Formula  Case  Method  Remark  Result
the aqueous cleavage of the Si-N bond of Si(SiH3)(NH2)2-NHSiH3 (a cluster model of silicon-rich nitride) by acid hydrolysis with H3O⁺  3 further explicit waters, etchant at 1 mol/L, associative path  r2SCAN-D4/SMD//B3LYP-D4  this method missed its lab check; the change with temperature is unreliable; probably overstates the barrier, as another protonated group would leave first; ωB97M-V's Si-N barriers are far below those from measured etch rates  log10 of the Eyring rate per bond in s⁻¹ (80 °C, 1 mol/L of etchant) 4.5; log10 of the Eyring rate per bond in s⁻¹ (160 °C, 1 mol/L of etchant) 5.8
cleavage of the Si–O bond by aqueous HF2⁻ in the SiF3-OSi(OH)F2 cluster model of SiO2  explicit solvation by 3 further H2O, 1 mol dm⁻³ etchant, by an associative mechanism  LC-ωPBE-D3(BJ)/SMD//B3LYP-D4  this method missed its lab check; the change with temperature is unreliable  log10 of the Eyring rate per bond in s⁻¹ (80 °C, 1 mol/L of etchant) 8.5
the aqueous cleavage of the Si-O bond of Si(OSi(OH)3)2F-OSi(OH)3 (a cluster model of SiO2) by water  3 further explicit waters, in pure water, associative path  LC-ωPBE-D3(BJ)/SMD//B3LYP-D4  this method missed its lab check; the change with temperature is unreliable  log10 of the Eyring rate per bond in s⁻¹ (80 °C, in pure water) 3.2; log10 of the Eyring rate per bond in s⁻¹ (160 °C, in pure water) 3.2
aqueous cleavage of the Si-N bond of SiCl(OH)2-NHSiH3 (a cluster model of nitride with leftover Cl) by HF with H3O⁺  1 M pre-complexed etchant, +3 explicit H2O, associative route  r2SCAN-D4/SMD//B3LYP-D4  this method missed its lab check; the change with temperature is unreliable; ωB97M-V's Si-N barriers are far below those from measured etch rates  log10 of the Eyring rate per bond in s⁻¹ (80 °C, 1 mol/L of preassociated etchant) 4.6
the aqueous cleavage of the Ga-O bond of [Ga(OH)3-OSi(OH)3]⁻ (a cluster model of a silicate of Ga) by F⁻  3 further explicit waters, etchant at 1 mol/L, a path on which the metal first binds the new group  r2SCAN-D4/SMD//B3LYP-D4  this method missed its lab check; the change with temperature is unreliable; continuum solvation is poor at so high a charge; the metal has fewer neighbors than in many solids, so may react far more easily than its film; the metal may hold too few waters; ωB97M-V's barriers on metals are below measured ones; forms with a further bridge, which can be much lower, were left out  log10 of the Eyring rate per bond in s⁻¹ (80 °C, 1 mol/L of etchant) 3.8
breaking of the Si-N bond by F⁻(aq) in silicon nitride modeled as the cluster Si(NH2)F2-N(SiH3)2  explicit solvation by 3 further H2O, 1 mol dm⁻³ etchant, by an associative mechanism  ωB97M-V/C-PCM//B3LYP-D4  this method missed its lab check; the change with temperature is unreliable; probably overstates the barrier, as another protonated group would leave first; ωB97M-V's Si-N barriers are far below those from measured etch rates  log10 of the Eyring rate per bond in s⁻¹ (80 °C, 1 mol/L of etchant) 2.2
wet-chemical Si-Si bond oxidation by aqueous peracetic acid in a SiH(SiH3)2-SiH3 cluster representing silicon  3 additional explicit water molecules, 1 M etchant, single-step oxidation  DLPNO-CCSD(T)/CBS//B3LYP-D4 plus ωB97M-V/SMD solvation  this method missed its lab check; the change with temperature is unreliable  log10 of the Eyring rate per bond in s⁻¹ (80 °C, 1 mol/L of etchant) -5.0
the aqueous cleavage of the Si-O bond of Si(OSiH3)2(OH)-OSiH3 (a cluster model of SiO2) by H2O2 (keeping its O-O bond)  3 further explicit waters, etchant at 1 mol/L, associative path  ωB97M-V/C-PCM//B3LYP-D4  this method missed its lab check; the change with temperature is unreliable  log10 of the Eyring rate per bond in s⁻¹ (80 °C, 1 mol/L of etchant) -1.9